compound	symmetry	case	method	result
LaYNi₄Ga₂	P6̄m2, hexagonal	Zn-for-Ni substitution (next to 3 Ga, 1 La, 3 Ni and 3 Y), 1 in 16	r2SCAN meta-GGA	lattice constant a 4.153 Å; lattice constant c 9.326 Å; change in volume per atom 0.922 %
Rh₅Sn₃	Cmmm, orthorhombic	Sb-for-Sn substitution (8-fold site), 1 in 12	r2SCAN meta-GGA	lattice constant a 7.328 Å; lattice constant b 8.440 Å; lattice constant c 4.138 Å; mean distance from the doped site to its 8 nearest neighbours 2.671 Å; change in volume per atom 0.171 %